formula; space group; case; method; remark; surface formation energy [J/m2]
CsC(010) surface; No. 62; 7.4 Å thick film; r²SCAN+SOC; doubtful: it includes the strain energy of another functional's geometry; 0.25
TaNb2VN4(11-20) surface; No. 156; 4.3 Å thick film; DFT (PBEsol); -; 3.24
Ta5Mo4; I4/mmm; (100) surface, 4.8 Å film; r2SCAN meta-GGA; -; 3.58
Zr2Al3(110) surface; No. 83; 4.7 Å thick film; PET-OMAD-S (machine-learned potential); -; 2.07